Q: What does rev-vdW-DF2 give for Ga2CaSe2Br2 in P3m1, no. 156?
A: The density is 4.25 g/cm³ and the energy above competing phases is 33 meV/atom.

Q: What does phonons alone in PBEsol, at 300 K give for Ti6C in R-3m?
A: The mean free path of electrons at 300 K is 2.5 nm.